Computed values

1. LaFeSi3 in I4mm, (100) facet, thickness t = 6.2 Å: r2SCAN (remark: doubtful: the cells may be in different spin or electronic states, so their differences needn't come from the stated change) work function 3.84 eV